Calculated properties

DFT-LDA predicts that Co2GaRu in Fm-3m, No. 225 has a mean density of states in a window of roughly ±0.2 eV centred on EF of 1.239 states/eV per atom, a mean magnitude of the group velocity on the Fermi surface of 1.863 10⁵ m/s, a spin polarisation in the vicinity of the Fermi level of -46.13 %, a C11 of 238.3 GPa, a C12 of 245.2 GPa and a C44 of 122.2 GPa.
MACE-MPA-0 (machine-learned potential) predicts that Ag2AsBa2Sn in P-6m2, No. 187 has a G_Hill of 18.51 GPa, a VRH-averaged elastic modulus E of 46.72 GPa, a C11 of 64.04 GPa, a C12 of 28.67 GPa, a C13 of 19.21 GPa and a C33 of 42.40 GPa.
PET-OMat-S (machine-learned potential) gives ordered Cd0.4Zn0.6Se0.6Te0.4 in R3m, No. 160 (remark: without LO-TO splitting) a maximum zone-center phonon frequency (no LO-TO splitting) of 217 cm⁻¹.
SOGGA11-X predicts that Au2HPS4 in P1, No. 1 (+3% (001) biaxial strain, out-of-plane dimension fixed) has a computed direct gap Eg,dir of 5.146 eV.
HSE06 hybrid DFT predicts that AsCuIn2Te2 in I-4m2, No. 119 has a computed direct gap Eg,dir of 0.585 eV.
r2SCAN meta-GGA predicts that Sn3SiGe4 in Cm (-3% uniaxial strain along [001]) has a mean density of states in a window of roughly ±0.2 eV centred on EF of 0.070 states/eV per atom, an elastic strain energy of 6.578 meV atom⁻¹ and a uniaxial normal stress (compression negative) of -2.517 GPa.
PBEsol+DMFT gives WRu3Al2 in P4/mmm (-1% biaxial strain in the (100) plane) a largest long-lived d-shell local moment in the paramagnetic state of 0.030 μ_B, a largest instantaneous d-shell moment m_inst of 1.478 μ_B and a quasiparticle mass enhancement factor m*/mb of 1.083.
WC gives Pd2Ta in Immm, No. 71 (-2.25% (100) biaxial strain, out-of-plane dimension fixed) a mean density of states in a window of roughly ±0.2 eV centred on EF of 0.561 states/eV per atom and a mean magnitude of the group velocity on the Fermi surface of 5.199 10⁵ m/s.
DFT (PBEsol) gives Al2SrTe4 in P4/nbm, No. 125 (-1% (110) biaxial strain) an elastic strain energy of 1.357 meV atom⁻¹ and an average of the two in-plane principal stresses (tension taken as positive) of -0.692 GPa.
DFT (PBEsol) gives Hf8In in I4/mmm a Debye temperature from elastic constants of 241.4 K.
rVV10 predicts that Hf2SnS5Te in P1 has a computed band-gap energy of 0.1 eV.
r2SCAN meta-GGA gives InC3O6H3 in R3m, No. 160 a formation energy from the elements of -1.1 eV atom⁻¹.
DFT (PBEsol) gives NbRu3Si4 in R3, No. 146 a bulk modulus of 221 GPa.
r2SCAN meta-GGA gives In3Al2P3As2 in Imm2 (+2% biaxial strain in the (001) plane, other dimensions held) (remark: without LO-TO splitting) a maximum zone-center phonon frequency (no LO-TO splitting) of 397 cm⁻¹.
PET-OMAD-S (machine-learned potential) predicts that Mg2Hg4STe5 in P3m1 has a bulk modulus of 40 GPa.
r²SCAN+rVV10 predicts that AuNiSn in I4/mmm, No. 139 (+1.5% [100] uniaxial strain) has a cell volume per atom of 17 A^3/atom.
GLLB-SC predicts that GaP (gallium phosphide) in P42/mnm, No. 136 has a computed direct gap Eg,dir of 2.158 eV. Measurements on GaP (zincblende, F-43m) find a smallest direct gap of 2.78 eV (300 K).
optB86b-vdW+SOC predicts that GeMn2Pt in P4/mmm, No. 123 (-3.6% [100] uniaxial strain) has a mean density of states in a window of roughly ±0.2 eV centred on EF of 0.796 states/eV per atom, a maximum local spin moment of 3.059 μ_B and a highest atom-resolved orbital moment mL in absolute value of 0.038 μ_B.
r2SCAN meta-GGA predicts that ordered Cd0.5Mg0.5S0.5Te0.5 in Pmm2, No. 25 (-1.5% (100) biaxial strain) has a minimum optical phonon frequency ω_min at the Γ point (imaginary modes negative) of 54.11 cm⁻¹, an average high-frequency dielectric constant of 5.447 and a static refractive index n(0) averaged over directions of 2.334.
mBJ gives InN in F-43m a computed band-gap energy of 0.6 eV. When it is measured, the band gap is 0.61 eV (zincblende, direct).
r2SCAN meta-GGA predicts that Cd4Hg2SSe5 in P3m1 has a directionally averaged hole effective mass (harmonic mean) of 0.140 m_e.
HSE06+D3(BJ) gives S2SnTe2Zr in P3m1, No. 156 a C33 of 42.48 GPa, a C44 of 17.28 GPa and a polycrystalline Poisson's ratio ν (Hill average) of 0.266.
PBEsol+DMFT gives C6Si5Ti in P3m1, No. 156 a largest long-lived d-shell local moment in the paramagnetic state of 0.000 μ_B and a largest instantaneous d-shell moment m_inst of 1.464 μ_B.
DFT (PBEsol) gives BeSeTe4Zn4 in Imm2, No. 44 (+0.75% (001) biaxial strain) a minimum optical phonon frequency ω_min at the Γ point (imaginary modes negative) of 46.24 cm⁻¹, an average high-frequency dielectric constant of 8.512 and a static refractive index n(0) averaged over directions of 2.918.